First-principles data

compound	case	functional	remark	result
isolated N⁰–Se⁰ atom pair	lowest unrestricted SCF solution located	scalar-relativistic r2SCAN	-	net number of unpaired spins (0.9 Å apart) 1; net number of unpaired spins (1 Å apart) 1; net number of unpaired spins (1.1 Å apart) 1; net number of unpaired spins (1.2 Å apart) 1; net number of unpaired spins (1.3 Å apart) 1; net number of unpaired spins (1.4 Å apart) 1
isolated Be⁰–Pb⁰ atom pair	lowest unrestricted SCF solution located	scalar-relativistic ωB97M-V	unlike r2SCAN's	net number of unpaired spins (0.6 Å apart) 0.00
isolated Nb⁰–Sb⁰ atom pair	lowest unrestricted SCF solution located	scalar-relativistic Hartree-Fock	unlike r2SCAN's	net number of unpaired spins (0.35 Å apart) 4; net number of unpaired spins (0.4 Å apart) 4; net number of unpaired spins (0.45 Å apart) 4; net number of unpaired spins (1.2 Å apart) 2; net number of unpaired spins (1.4 Å apart) 4; net number of unpaired spins (2 Å apart) 4
isolated B⁰–Mn⁰ atom pair	lowest unrestricted SCF solution located	scalar-relativistic LDA	unlike r2SCAN's	net number of unpaired spins (0.6 Å apart) 0.00; net number of unpaired spins (0.7 Å apart) 0.00; net number of unpaired spins (1.5 Å apart) 2
isolated Br⁰–Zr⁰ atom pair	lowest unrestricted SCF solution located	scalar-relativistic ωB97M-V	unlike r2SCAN's	net number of unpaired spins (0.45 Å apart) 1; net number of unpaired spins (1.4 Å apart) 1
isolated K⁰–Sr⁰ atom pair	lowest unrestricted SCF solution located	scalar-relativistic r2SCAN	-	net number of unpaired spins (0.6 Å apart) 1; net number of unpaired spins (0.7 Å apart) 1; net number of unpaired spins (0.8 Å apart) 1; net number of unpaired spins (1 Å apart) 5; net number of unpaired spins (1.1 Å apart) 3; net number of unpaired spins (1.2 Å apart) 1
isolated Cl⁰–K⁰ atom pair	lowest unrestricted SCF solution located	scalar-relativistic r2SCAN	-	net number of unpaired spins (1 Å apart) 2; net number of unpaired spins (1.1 Å apart) 0.00; net number of unpaired spins (1.2 Å apart) 0.00; net number of unpaired spins (1.3 Å apart) 2; net number of unpaired spins (1.4 Å apart) 2; net number of unpaired spins (1.5 Å apart) 0.00
isolated Ca⁰–Sc⁰ atom pair	lowest unrestricted SCF solution located	scalar-relativistic r2SCAN	-	net number of unpaired spins (0.5 Å apart) 1; net number of unpaired spins (0.6 Å apart) 1; net number of unpaired spins (0.7 Å apart) 1; net number of unpaired spins (0.8 Å apart) 3; net number of unpaired spins (0.9 Å apart) 3; net number of unpaired spins (1 Å apart) 5